DFT results

1. L12 CrNi3, +2% uniaxial strain along [001]: HSE06 (remark: doubtful) lowest zone-center optical phonon frequency (negative if imaginary) 201.2 cm^-1
2. TiPdGe (space group F-43m, #216), +0.75% biaxial strain in the (110) plane: r²SCAN calculated lowest direct band-gap energy E_dir 1.532 eV
3. SrCaRhGa (space group R3m, #160): SevenNet-l3i5 (machine-learned potential) atomic volume 32.4 Å3/atom
4. CaZn3 (space group Pm-3m, #221): PBEsol density of electronic states g(E) within roughly 0.2 eV on either side of the Fermi level 0.523 states/eV per atom, mean Fermi speed 7.725 10⁵ m/s, Drude plasma energy ħω_p averaged over directions 7.713 eV, ρ0λ averaged over transport directions 7.807 10⁻¹⁶ Ω m²
5. Co2RhNi3Cd6 (space group Immm, #71), on the lattice of Co2RhNi3Zn6: HSEsol calculated bandgap energy 0.00 eV
6. KLiCu2Br4 (space group I222): PBEsol+D3 lowest zone-center optical phonon frequency (negative if imaginary) 13.78 cm^-1
7. ErPdCu4 (space group F-43m, #216): PBEsol density ρ 10.43 g/cc, average distance from each atom to its closest neighbor 2.589 angstrom, a-axis lattice constant 6.953 angstrom, average Pd-site bond length (16 nearest neighbors) 2.913 angstrom
8. Hf3TaN (space group Pm-3m): SG4 density of electronic states g(E) within roughly 0.2 eV on either side of the Fermi level 0.561 states/eV per atom
9. ordered Hf0.8Zr0.2 (space group I4/m, #87): BEEF-vdW atomic volume 22.7 Å3/atom
10. ordered In0.4Al0.6As0.8Sb0.2 (space group R3m, #160), on the lattice of In2Al3P4Sb: r²SCAN lowest zone-center optical phonon frequency (negative if imaginary) 31.92 cm^-1
11. Mo3SSe3Te2 (space group P3m1, #156), on the lattice of Zr3SSe3Te2: HSE06 calculated bandgap energy 0.00 eV
12. FeIr3 (space group I4/mmm, #139): PBEsol total magnetic moment per atom 0.64 μB/atom
13. ordered Cd0.25Zn0.75Se (space group R3m, #160), -2.4% biaxial strain in the (11-20) plane: r²SCAN elastic strain energy 9.608 meV/atom, half-trace of the in-plane stress tensor (compression negative) -2.658 GPa
14. Y6WO12 (space group R-3), -3% biaxial strain in the (11-20) plane: PBEsol (remark: without LO-TO splitting) top zone-centre optical mode 822 cm^-1
15. FeNiP (space group P-62m), +5.4% shear strain between [11-20] and [0001]: r²SCAN total magnetic moment per atom 0.74 μB/atom
16. ordered AlTlTe0.5Se1.5 (space group P3m1, #156): HSEsol calculated bandgap energy 0.00 eV
17. Mg7Se3Te4 (space group R3m, #160): HISS atomic volume 30.2 Å3/atom
18. ScMo5 (space group Cmmm, #65): PET-MAD-S 1.6 (machine-learned potential) (remark: without LO-TO splitting) top zone-centre optical mode 278 cm^-1
19. In4Co (space group I4/mmm, #139): HSE12s atomic volume 21.7 Å3/atom
20. KNaRbIrH6 (space group F-43m, #216): PET-OMat-S+D3(BJ) (machine-learned potential) heat of formation -0.35 eV per atom
21. InGaB2N4 (space group I-42m), at 3 GPa: PBEsol lowest zone-center optical phonon frequency (negative if imaginary) 207.4 cm^-1, Tr(κL)/3 at 300 K 43.22 W m⁻¹ K⁻¹, lattice thermal conductivity κ⊥ (normal to c) at 300 K 43.04 W m⁻¹ K⁻¹, phonon thermal conductivity along the c-axis at 300 K 43.58 W m⁻¹ K⁻¹, mean phonon thermal conductivity κph at 300 K, excluding phonon-isotope scattering 44.12 W m⁻¹ K⁻¹
22. inverse Heusler Mn2RuSn (space group F-43m), -1% biaxial strain in the (111) plane: r2SCAN+rVV10 calculated bandgap energy 0.00 eV
23. Sn3Pt2S8Se2 (space group P3m1), -1% uniaxial strain along [11-20]: r2SCAN+D3(BJ) lowest zone-center optical phonon frequency (negative if imaginary) 13.93 cm^-1
24. La5YAu4Hg2 (space group I4mm): PBEsol atomic volume 26.0 Å3/atom
25. Be3Cd2Zn2S7 (space group R3m): PBEsol static dielectric constant 9.0
26. Cu3Ir4Pb2 (space group P-3m1): PBEsol lowest zone-center optical phonon frequency (negative if imaginary) 41.91 cm^-1
27. HgSnS2 (space group R-3m): PET-OMat-S (machine-learned potential) stiffness matrix element C11 74.77 GPa, stiffness matrix element C12 53.80 GPa, stiffness matrix element C13 45.67 GPa, stiffness matrix element C33 79.44 GPa, stiffness matrix element C44 0.92 GPa
28. CaAs2 (space group P21/m, #11): PET-OMat-S (machine-learned potential) lowest zone-center optical phonon frequency (negative if imaginary) 62.04 cm^-1
29. AlSb, at 3 GPa: r²SCAN Tr(κL)/3 at 300 K 57.66 W m⁻¹ K⁻¹, mean phonon thermal conductivity κph at 300 K, excluding phonon-isotope scattering 59.25 W m⁻¹ K⁻¹ [experimental value: AlSb (zincblende, F-43m) at ambient pressure: thermal conductivity 57 W/(m K) (298 K)]
30. Sr3AsIBr2 (space group P4/mmm, #123): r²SCAN electron band mass 0.37 m₀
31. MgYAg2 (space group Fm-3m, #225): r²SCAN density of electronic states g(E) within roughly 0.2 eV on either side of the Fermi level 0.690 states/eV per atom, mean Fermi speed 5.370 10⁵ m/s, Voigt–Reuss–Hill shear modulus 18.38 GPa, Young's modulus (Voigt–Reuss–Hill average) 50.79 GPa, stiffness matrix element C11 93.09 GPa, stiffness matrix element C12 61.01 GPa
32. β-Si3N4, at 9 GPa: DD-RSH-CAM calculated lowest direct band-gap energy E_dir 7.387 eV [experimental value: Si3N4 (γ, spinel, Fd-3m) at ambient pressure: band gap 5.05 eV (direct)]